Relaxed structures from a DFT study of the ligand transfer F* + HCOOH → HCOO* + HF, which hands HCOO to a top Si atom (originally bonded to 3 O and 1 F) on amorphous SiO2 with 4.1 F per nm²

They can include metastable forms and reference structures, such as a clean host or a free molecule. Learned potentials proposed many of the starting structures, and made any amorphous part.

A slab (CF6H8O56Si29), relaxed in r2SCAN+rVV10 with the first 43 atoms held:
100
Lattice="12.0481 0 0 -0.1842 12.0409 0 0 0 27.5" pbc="T T F"
H 6.495 8.504 6
H 1.397 2.37 6.221
H 5.891 4.253 6.189
H 11.44 11.547 6.235
O 0.269 11.591 6.618
O 0.771 2.226 6.933
O 8.161 3.645 7.092
H 10.633 4.226 7.212
Si 6.606 3.958 7.436
Si 6.571 8.685 7.449
Si 0.771 0.764 7.654
O 7.192 10.182 7.743
H 2.94 4.14 7.884
Si 9.444 3.98 8.027
O 5.941 2.668 8.148
O 7.549 7.546 8.092
O 5.076 8.57 8.086
O 2.237 0.405 8.21
O 6.488 5.182 8.481
O 9.145 0.083 8.704
O 11.695 0.874 8.784
O 9.067 5.368 8.81
O 3.884 10.753 8.875
O 9.703 2.679 8.951
Si 7.654 6.183 8.968
Si 7.948 10.878 9
Si 3.326 0.06 9.347
Si 10.2 1.178 9.301
Si 2.994 4.342 9.335
Si 4.285 9.267 9.312
Si 5.335 2.545 9.649
O 8.806 9.659 9.647
O 4.435 1.199 9.654
O 2.707 5.875 9.705
O 2.968 8.441 9.835
O 4.384 3.811 9.963
O 1.833 3.47 10.075
O 6.863 11.426 10.101
O 7.36 6.45 10.524
O 5.329 9.28 10.562
Si 2.962 7.071 10.73
O 2.308 11.819 10.685
O 6.532 2.605 10.753
O 10.302 1.104 10.918
Si 9.239 9.622 11.225
O 4.45 6.916 11.349
O 11.586 3.34 11.381
Si 1.152 3.298 11.523
O 8.934 3.229 11.642
O 9.227 8.064 11.607
O 10.679 10.263 11.579
Si 7.012 11.5 11.712
O 1.755 7.089 11.806
Si 10.341 2.442 11.851
Si 7.987 7.062 11.886
Si 5.258 8.239 11.855
Si 7.55 2.464 11.97
O 7.842 0.879 12.121
O 1.638 1.893 12.138
O 8.089 10.364 12.108
Si 2.115 0.347 12.162
O 1.558 4.546 12.475
O 6.699 7.847 12.481
O 5.606 11.344 12.48
O 11.443 6.118 12.656
O 0.687 11.517 12.731
H 4.754 4.618 12.847
Si 1.016 6.042 12.805
O 8.697 6.002 12.88
O 4.342 8.866 13.012
Si 11.347 10.735 12.993
O 3.432 0.3 13.105
O 10.465 2.068 13.41
O 7 2.931 13.417
Si 10.141 6.084 13.633
Si 4.664 11.849 13.716
O 10.248 11.578 13.838
C 4.441 4.921 13.855
O 11.66 9.412 13.871
O 4.301 6.062 14.212
O 1.42 6.389 14.319
O 5.681 0.944 14.505
Si 9.961 0.949 14.461
F 10.225 4.765 14.489
O 4.234 3.851 14.621
O 10.192 7.352 14.628
Si 4.205 9.087 14.602
Si 6.974 1.89 14.677
O 8.376 1.068 14.785
O 4.355 10.684 14.789
O 2.779 8.573 15.126
Si 11.117 8.573 15.14
F 5.364 8.404 15.406
H 3.971 4.163 15.503
Si 1.747 7.407 15.521
F 10.724 1.179 15.811
F 6.794 2.723 15.99
O 0.344 8.066 15.985
F 10.232 9.475 16.068
F 2.32 6.573 16.72

A slab (CF6H8O56Si29), relaxed in r2SCAN+rVV10 with the first 43 atoms held:
100
Lattice="12.0481 0 0 -0.1842 12.0409 0 0 0 27.5" pbc="T T F"
H 6.495 8.504 6
H 1.397 2.37 6.221
H 5.891 4.253 6.189
H 11.44 11.547 6.235
O 0.269 11.591 6.618
O 0.771 2.226 6.933
O 8.161 3.645 7.092
H 10.633 4.226 7.212
Si 6.606 3.958 7.436
Si 6.571 8.685 7.449
Si 0.771 0.764 7.654
O 7.192 10.182 7.743
H 2.94 4.14 7.884
Si 9.444 3.98 8.027
O 5.941 2.668 8.148
O 7.549 7.546 8.092
O 5.076 8.57 8.086
O 2.237 0.405 8.21
O 6.488 5.182 8.481
O 9.145 0.083 8.704
O 11.695 0.874 8.784
O 9.067 5.368 8.81
O 3.884 10.753 8.875
O 9.703 2.679 8.951
Si 7.654 6.183 8.968
Si 7.948 10.878 9
Si 3.326 0.06 9.347
Si 10.2 1.178 9.301
Si 2.994 4.342 9.335
Si 4.285 9.267 9.312
Si 5.335 2.545 9.649
O 8.806 9.659 9.647
O 4.435 1.199 9.654
O 2.707 5.875 9.705
O 2.968 8.441 9.835
O 4.384 3.811 9.963
O 1.833 3.47 10.075
O 6.863 11.426 10.101
O 7.36 6.45 10.524
O 5.329 9.28 10.562
Si 2.962 7.071 10.73
O 2.308 11.819 10.685
O 6.532 2.605 10.753
O 10.293 1.1 10.919
Si 9.24 9.621 11.224
O 4.449 6.921 11.349
O 11.584 3.334 11.371
Si 1.151 3.301 11.523
O 8.934 3.232 11.641
O 9.223 8.065 11.61
O 10.681 10.26 11.576
Si 7.012 11.501 11.711
Si 10.341 2.442 11.847
O 1.756 7.09 11.809
Si 7.983 7.063 11.886
Si 5.256 8.237 11.853
Si 7.549 2.47 11.966
O 7.832 0.883 12.135
O 1.626 1.89 12.136
O 8.094 10.37 12.109
Si 2.112 0.349 12.159
O 1.54 4.545 12.479
O 6.697 7.848 12.486
O 5.608 11.344 12.48
O 11.435 6.116 12.636
O 0.693 11.508 12.733
Si 1.013 6.043 12.805
O 8.69 6.005 12.888
O 4.349 8.882 13.01
Si 11.353 10.727 12.989
O 3.432 0.305 13.102
O 10.459 2.068 13.407
O 7.014 2.933 13.426
Si 10.146 6.082 13.623
Si 4.659 11.845 13.709
O 10.257 11.574 13.836
O 11.658 9.404 13.868
O 4.252 6.15 14.189
O 1.359 6.416 14.325
O 5.681 0.945 14.501
Si 9.978 0.943 14.459
F 10.22 4.76 14.478
O 10.198 7.34 14.632
Si 4.19 9.091 14.596
Si 6.994 1.861 14.652
O 8.39 1.056 14.802
O 4.353 10.689 14.791
C 4.937 5.43 14.866
O 2.756 8.591 15.107
Si 11.111 8.572 15.141
H 5.971 5.676 15.16
O 4.49 4.263 15.323
F 5.343 8.419 15.429
Si 1.728 7.423 15.518
F 10.738 1.178 15.81
H 5.186 3.828 15.839
F 6.782 2.716 15.971
O 0.335 8.092 16.007
F 10.206 9.474 16.05
F 2.333 6.609 16.713

A slab (CF6H8O56Si29), relaxed in r2SCAN+rVV10 with the first 43 atoms held:
100
Lattice="12.0481 0 0 -0.1842 12.0409 0 0 0 27.5" pbc="T T F"
H 6.495 8.504 6
H 1.397 2.37 6.221
H 5.891 4.253 6.189
H 11.44 11.547 6.235
O 0.269 11.591 6.618
O 0.771 2.226 6.933
O 8.161 3.645 7.092
H 10.633 4.226 7.212
Si 6.606 3.958 7.436
Si 6.571 8.685 7.449
Si 0.771 0.764 7.654
O 7.192 10.182 7.743
H 2.94 4.14 7.884
Si 9.444 3.98 8.027
O 5.941 2.668 8.148
O 7.549 7.546 8.092
O 5.076 8.57 8.086
O 2.237 0.405 8.21
O 6.488 5.182 8.481
O 9.145 0.083 8.704
O 11.695 0.874 8.784
O 9.067 5.368 8.81
O 3.884 10.753 8.875
O 9.703 2.679 8.951
Si 7.654 6.183 8.968
Si 7.948 10.878 9
Si 3.326 0.06 9.347
Si 10.2 1.178 9.301
Si 2.994 4.342 9.335
Si 4.285 9.267 9.312
Si 5.335 2.545 9.649
O 8.806 9.659 9.647
O 4.435 1.199 9.654
O 2.707 5.875 9.705
O 2.968 8.441 9.835
O 4.384 3.811 9.963
O 1.833 3.47 10.075
O 6.863 11.426 10.101
O 7.36 6.45 10.524
O 5.329 9.28 10.562
Si 2.962 7.071 10.73
O 2.308 11.819 10.685
O 6.532 2.605 10.753
O 10.301 1.102 10.918
Si 9.244 9.619 11.223
O 4.453 6.916 11.343
O 11.591 3.33 11.394
Si 1.156 3.302 11.526
O 8.937 3.23 11.644
O 9.229 8.062 11.604
O 10.686 10.26 11.569
Si 7.02 11.498 11.71
O 1.758 7.09 11.808
Si 10.34 2.436 11.858
Si 7.989 7.061 11.886
Si 5.26 8.236 11.854
Si 7.553 2.464 11.967
O 7.846 0.88 12.114
O 1.66 1.902 12.144
O 8.097 10.365 12.107
Si 2.114 0.348 12.16
O 1.565 4.55 12.474
O 6.702 7.85 12.479
O 5.618 11.347 12.488
O 11.446 6.111 12.65
O 0.687 11.522 12.729
Si 1.019 6.046 12.812
H 4.785 4.562 12.887
O 8.701 6 12.878
O 4.344 8.869 13.01
Si 11.353 10.724 12.986
O 3.434 0.304 13.107
O 10.449 2.053 13.415
O 6.998 2.921 13.419
Si 10.146 6.08 13.631
Si 4.664 11.839 13.715
O 10.251 11.562 13.831
C 4.38 4.884 13.861
O 11.671 9.401 13.856
O 4.262 6.035 14.179
H 4.178 3.033 14.251
O 1.408 6.399 14.324
Si 9.954 0.923 14.459
O 5.638 0.987 14.487
F 10.225 4.757 14.48
O 10.202 7.347 14.625
Si 4.211 9.077 14.603
Si 6.983 1.873 14.677
O 4.015 3.888 14.672
O 8.361 1.021 14.769
O 4.37 10.679 14.792
O 2.784 8.571 15.125
Si 11.125 8.571 15.134
F 5.376 8.394 15.395
Si 1.752 7.405 15.535
F 10.699 1.156 15.817
F 6.814 2.702 15.99
O 0.35 8.079 15.986
F 10.232 9.483 16.043
F 2.315 6.593 16.744

A slab (CF5H7O56Si29), relaxed in r2SCAN+rVV10 with the first 43 atoms held:
98
Lattice="12.0481 0 0 -0.1842 12.0409 0 0 0 27.5" pbc="T T F"
H 6.495 8.504 6
H 1.397 2.37 6.221
H 5.891 4.253 6.189
H 11.44 11.547 6.235
O 0.269 11.591 6.618
O 0.771 2.226 6.933
O 8.161 3.645 7.092
H 10.633 4.226 7.212
Si 6.606 3.958 7.436
Si 6.571 8.685 7.449
Si 0.771 0.764 7.654
O 7.192 10.182 7.743
H 2.94 4.14 7.884
Si 9.444 3.98 8.027
O 5.941 2.668 8.148
O 7.549 7.546 8.092
O 5.076 8.57 8.086
O 2.237 0.405 8.21
O 6.488 5.182 8.481
O 9.145 0.083 8.704
O 11.695 0.874 8.784
O 9.067 5.368 8.81
O 3.884 10.753 8.875
O 9.703 2.679 8.951
Si 7.654 6.183 8.968
Si 7.948 10.878 9
Si 3.326 0.06 9.347
Si 10.2 1.178 9.301
Si 2.994 4.342 9.335
Si 4.285 9.267 9.312
Si 5.335 2.545 9.649
O 8.806 9.659 9.647
O 4.435 1.199 9.654
O 2.707 5.875 9.705
O 2.968 8.441 9.835
O 4.384 3.811 9.963
O 1.833 3.47 10.075
O 6.863 11.426 10.101
O 7.36 6.45 10.524
O 5.329 9.28 10.562
Si 2.962 7.071 10.73
O 2.308 11.819 10.685
O 6.532 2.605 10.753
O 10.3 1.103 10.918
Si 9.238 9.623 11.226
O 11.58 3.344 11.371
O 4.438 6.922 11.38
Si 1.146 3.302 11.52
O 8.934 3.236 11.633
O 9.223 8.066 11.609
O 10.68 10.259 11.583
Si 7.016 11.509 11.711
Si 10.337 2.446 11.845
O 1.741 7.094 11.791
Si 7.986 7.06 11.887
Si 5.262 8.244 11.857
Si 7.548 2.477 11.971
O 7.841 0.888 12.122
O 1.621 1.892 12.135
O 8.091 10.371 12.108
Si 2.11 0.351 12.158
O 1.542 4.548 12.474
O 6.7 7.851 12.483
O 5.609 11.351 12.48
O 11.443 6.13 12.678
O 0.693 11.509 12.734
Si 1.017 6.046 12.799
O 8.699 6.004 12.884
O 4.353 8.854 13.036
Si 11.349 10.734 12.995
O 3.431 0.313 13.099
O 10.46 2.073 13.405
O 7.02 2.945 13.424
Si 10.135 6.089 13.645
Si 4.667 11.877 13.707
O 10.253 11.582 13.839
O 11.66 9.414 13.881
O 1.456 6.418 14.299
O 5.675 0.979 14.492
Si 9.962 0.953 14.456
F 10.22 4.774 14.507
O 10.179 7.36 14.64
Si 4.199 9.126 14.613
Si 6.986 1.903 14.677
O 8.377 1.061 14.786
O 4.364 10.717 14.79
O 2.763 8.621 15.127
Si 11.111 8.576 15.147
F 5.335 8.42 15.434
Si 1.748 7.431 15.511
O 4.076 5.793 15.62
F 10.726 1.188 15.806
F 6.81 2.72 15.999
O 0.34 8.057 15.989
F 10.239 9.48 16.084
C 3.45 5.84 16.64
O 2.329 6.574 16.804
H 3.7 5.3 17.561
